amorphous indium gallium zinc oxide with an atomic ratio of In:Ga:Zn = 1:3:6, O atom (bonded to 1 In, 1 Ga and 1 Zn; to 1 In, 1 Ga and 2 Zn without the defect; 3.54 Å from the defect) at an O vacancy (charge 0; the missing O was bonded to 4 Zn; nearest metals Zn at 1.6 Å, Zn at 1.7 Å, Zn at 1.8 Å, Zn at 1.9 Å and Zn at 2.7 Å)
functional: r²SCAN
remark: not checked against measurements; a learned potential made the glass; with the core hole its sign may differ
O 1s binding energy shift without final-state effects, relative to the O average in the defect-free film: -0.15 eV
initial-state chemical shift of the O 1s XPS binding energy from the same atom's defect-free value: -0.08 eV

amorphous indium gallium zinc oxide with an atomic ratio of In:Ga:Zn = 5:1:6, O atom (bonded to 1 In and 2 Zn; to 2 In and 2 Zn without the defect; 2.96 Å from the defect) at an O vacancy (charge +2; the missing O was bonded to 1 In, 1 Ga and 1 Zn; nearest metals Zn at 2.4 Å, Ga at 2.7 Å, In at 2.8 Å, Zn at 3.2 Å and Zn at 3.3 Å)
functional: r²SCAN
remark: not checked against measurements; a learned potential made the glass; without the cell's charged background, about 0.2 eV higher per unit of positive charge; with the core hole its sign may differ
O 1s binding energy shift without final-state effects, relative to the O average in the defect-free film: 0.05 eV
initial-state chemical shift of the O 1s XPS binding energy from the same atom's defect-free value: -0.12 eV

amorphous Ga-Zn-O with Ga:Zn = 2:1, O atom (neighbours Ga at 1.87 Å (which has 5 O), Ga at 1.92 Å (3 O), Zn at 1.93 Å (4 O); 3.07 Å from the defect) at an O vacancy (charge 0; the missing O was bonded to 3 Ga; nearest metals Ga at 1.6 Å, Ga at 1.7 Å, Ga at 2.4 Å, Ga at 2.8 Å and Zn at 3.1 Å)
functional: r²SCAN
remark: not checked against measurements; a learned potential made the glass; includes a lasting rearrangement of the glass; with the core hole its sign may differ
O 1s binding energy shift without final-state effects, relative to the O average in the defect-free film: -0.95 eV
initial-state chemical shift of the O 1s XPS binding energy from the same atom's defect-free value: -0.48 eV

amorphous indium gallium zinc oxide with an atomic ratio of In:Ga:Zn = 2:1:2, O atom (bonded to 2 In, 1 Ga and 1 Zn; 2.85 Å from the defect) at an O vacancy holding one H (charge +1; as H on metal; the missing O was bonded to 2 Ga and 1 Zn; nearest metals Ga at 1.8 Å, Zn at 2.1 Å, Ga at 2.3 Å, Zn at 2.9 Å and In at 3.2 Å)
functional: r²SCAN
remark: not checked against measurements; a learned potential made the glass; without the cell's charged background, about 0.2 eV higher per unit of positive charge; with the core hole its sign may differ
O 1s binding energy shift without final-state effects, relative to the O average in the defect-free film: -0.10 eV
initial-state chemical shift of the O 1s XPS binding energy from the same atom's defect-free value: -0.11 eV

am-InGaZnO4, O atom (bonded to 1 In and 2 Zn; 3.22 Å from the defect) at an O vacancy holding one H (charge +1; as H on metal; the missing O was bonded to 1 In and 3 Zn; nearest metals Zn at 1.8 Å, Zn at 2.0 Å, In at 2.2 Å, Zn at 2.6 Å and Ga at 3.3 Å)
functional: r²SCAN
remark: not checked against measurements; a learned potential made the glass; without the cell's charged background, about 0.2 eV higher per unit of positive charge; with the core hole its sign may differ
O 1s binding energy shift without final-state effects, relative to the O average in the defect-free film: -0.48 eV
initial-state chemical shift of the O 1s XPS binding energy from the same atom's defect-free value: 0.21 eV

amorphous Ga2O3, O atom (bonded to 3 Ga; 3.53 Å from the defect) at an O vacancy (charge 0; the missing O was bonded to 2 Ga; nearest metals Ga at 1.3 Å, Ga at 1.6 Å, Ga at 3.0 Å, Ga at 3.5 Å and Ga at 3.7 Å)
functional: r²SCAN
remark: not checked against measurements; a learned potential made the glass; includes a lasting rearrangement of the glass; with the core hole its sign may differ
O 1s binding energy shift without final-state effects, relative to the O average in the defect-free film: 0.43 eV
initial-state chemical shift of the O 1s XPS binding energy from the same atom's defect-free value: -0.06 eV

amorphous In-Zn-O with In:Zn = 1:3, O atom (bonded to 1 In and 3 Zn; 3.20 Å from the defect) at an O vacancy holding two H (charge 0; as two H on metals; the missing O was bonded to 3 In and 1 Zn; nearest metals In at 2.1 Å, Zn at 2.1 Å, In at 2.2 Å, In at 2.6 Å and Zn at 2.9 Å)
functional: r²SCAN
remark: not checked against measurements; a learned potential made the glass; with the core hole its sign may differ
O 1s binding energy shift without final-state effects, relative to the O average in the defect-free film: 0.26 eV
initial-state chemical shift of the O 1s XPS binding energy from the same atom's defect-free value: 0.07 eV

amorphous In-Ga-O with In:Ga = 1:1, O atom (bonded to 3 Ga; 2.65 Å from the defect) at an O vacancy holding one H (charge +1; as H on metal; the missing O was bonded to 2 In and 2 Ga; nearest metals In at 2.2 Å, Ga at 2.4 Å, Ga at 2.4 Å, In at 2.8 Å and Ga at 3.4 Å)
functional: r²SCAN
remark: not checked against measurements; a learned potential made the glass; without the cell's charged background, about 0.2 eV higher per unit of positive charge; with the core hole its sign may differ
O 1s binding energy shift without final-state effects, relative to the O average in the defect-free film: 0.10 eV
initial-state chemical shift of the O 1s XPS binding energy from the same atom's defect-free value: -0.26 eV

amorphous In-Ga-Zn oxide (In:Ga:Zn = 1:4:1), O atom (bonded to 3 Ga; 2.60 Å from the defect) at interstitial H (charge -1; as H on metal; nearest metals Ga at 1.5 Å, Zn at 1.7 Å, Ga at 2.9 Å, Ga at 3.3 Å and Ga at 3.4 Å)
functional: r²SCAN
remark: not checked against measurements; a learned potential made the glass; usually not the lowest form at this charge; without the cell's charged background, about 0.2 eV higher per unit of positive charge; with the core hole its sign may differ
O 1s binding energy shift without final-state effects, relative to the O average in the defect-free film: 0.13 eV
initial-state chemical shift of the O 1s XPS binding energy from the same atom's defect-free value: 0.01 eV

amorphous indium gallium zinc oxide with an atomic ratio of In:Ga:Zn = 1:1:2, O atom (bonded to 1 In and 3 Zn; 2.99 Å from the defect) at interstitial H (charge -1; as H on metal; nearest metals Zn at 1.7 Å, Zn at 1.7 Å, Zn at 2.7 Å, In at 2.9 Å and Zn at 3.0 Å)
functional: r²SCAN
remark: not checked against measurements; a learned potential made the glass; usually not the lowest form at this charge; without the cell's charged background, about 0.2 eV higher per unit of positive charge; with the core hole its sign may differ
O 1s binding energy shift without final-state effects, relative to the O average in the defect-free film: -0.01 eV
initial-state chemical shift of the O 1s XPS binding energy from the same atom's defect-free value: -0.07 eV

amorphous In-Ga-Zn oxide (In:Ga:Zn = 2:1:1), O atom (bonded to 3 In; 3.39 Å from the defect) at interstitial H (charge +1; as a hydroxyl; nearest metals Ga at 2.3 Å, In at 2.4 Å, Ga at 2.5 Å, Ga at 2.8 Å and In at 3.0 Å)
functional: r²SCAN
remark: not checked against measurements; a learned potential made the glass; without the cell's charged background, about 0.2 eV higher per unit of positive charge; with the core hole its sign may differ
O 1s binding energy shift without final-state effects, relative to the O average in the defect-free film: -0.16 eV
initial-state chemical shift of the O 1s XPS binding energy from the same atom's defect-free value: 0.15 eV

amorphous indium gallium zinc oxide with an atomic ratio of In:Ga:Zn = 4:1:1, O atom (bonded to 3 In and 1 Zn; 3.21 Å from the defect) at interstitial H (charge -1; as H on metal; nearest metals Zn at 1.7 Å, In at 2.3 Å, In at 2.4 Å, In at 2.5 Å and In at 3.0 Å)
functional: r²SCAN
remark: not checked against measurements; a learned potential made the glass; usually not the lowest form at this charge; includes a lasting rearrangement of the glass; without the cell's charged background, about 0.2 eV higher per unit of positive charge; with the core hole its sign may differ
O 1s binding energy shift without final-state effects, relative to the O average in the defect-free film: 0.10 eV
initial-state chemical shift of the O 1s XPS binding energy from the same atom's defect-free value: -0.18 eV

amorphous indium gallium zinc oxide with an atomic ratio of In:Ga:Zn = 4:2:3, O atom (bonded to 1 In, 1 Ga and 1 Zn; 3.94 Å from the defect) at interstitial H (charge +1; as a hydroxyl; nearest metals Zn at 2.3 Å, Zn at 2.4 Å, In at 2.7 Å, In at 2.8 Å and Ga at 2.9 Å)
functional: r²SCAN
remark: not checked against measurements; a learned potential made the glass; the structure isn't a minimum in HSE06; includes a lasting rearrangement of the glass; without the cell's charged background, about 0.2 eV higher per unit of positive charge; with the core hole its sign may differ
O 1s binding energy shift without final-state effects, relative to the O average in the defect-free film: -0.24 eV
initial-state chemical shift of the O 1s XPS binding energy from the same atom's defect-free value: 0.05 eV

amorphous indium gallium zinc oxide with an atomic ratio of In:Ga:Zn = 3:1:2, O atom (bonded to 3 In and 1 Zn; 3.58 Å from the defect) at an O vacancy holding one H (charge -1; as H on metal; the missing O was bonded to 3 In and 1 Zn; nearest metals Zn at 1.7 Å, In at 2.1 Å, In at 2.4 Å, In at 2.5 Å and In at 3.5 Å)
functional: r²SCAN
remark: not checked against measurements; a learned potential made the glass; it may ionize in a larger cell; metals trap two of the electrons, and in HSE06 such forms are almost never as stable as charge +1; without the cell's charged background, about 0.2 eV higher per unit of positive charge; with the core hole its sign may differ
O 1s binding energy shift without final-state effects, relative to the O average in the defect-free film: -0.11 eV
initial-state chemical shift of the O 1s XPS binding energy from the same atom's defect-free value: -0.14 eV

amorphous In-Ga-Zn oxide (In:Ga:Zn = 1:3:2), O atom (bonded to 1 In, 1 Ga and 1 Zn; 2.50 Å from the defect) at an O vacancy holding one H (charge -1; as H on metal; the missing O was bonded to 1 In, 1 Ga and 2 Zn; nearest metals Ga at 1.5 Å, Zn at 1.9 Å, Zn at 2.6 Å, In at 2.7 Å and Ga at 3.6 Å)
functional: r²SCAN
remark: not checked against measurements; a learned potential made the glass; it may ionize in a larger cell; metals trap two of the electrons, and in HSE06 such forms are almost never as stable as charge +1; without the cell's charged background, about 0.2 eV higher per unit of positive charge; with the core hole its sign may differ
O 1s binding energy shift without final-state effects, relative to the O average in the defect-free film: -0.28 eV
initial-state chemical shift of the O 1s XPS binding energy from the same atom's defect-free value: -0.11 eV

amorphous indium gallium zinc oxide with an atomic ratio of In:Ga:Zn = 5:1:3, O atom (bonded to 3 In and 1 Zn; 3.53 Å from the defect) at an O vacancy (charge +2; the missing O was bonded to 3 In and 1 Zn; nearest metals Zn at 2.1 Å, In at 2.5 Å, In at 2.8 Å, In at 2.9 Å and Zn at 3.2 Å)
functional: r²SCAN
remark: not checked against measurements; a learned potential made the glass; includes a lasting rearrangement of the glass; without the cell's charged background, about 0.2 eV higher per unit of positive charge; with the core hole its sign may differ
O 1s binding energy shift without final-state effects, relative to the O average in the defect-free film: 0.25 eV
initial-state chemical shift of the O 1s XPS binding energy from the same atom's defect-free value: -0.17 eV